rhombohedral RbYO2 (R-3m), applied [11-20]–[1-100] shear of +3.38% by DFT (LDA) => electron band mass 0.55 m₀
triclinic C32H22CuN8O4S4 (P1) by rVV10 (remark: doubtful) => electron band mass 2.77 m₀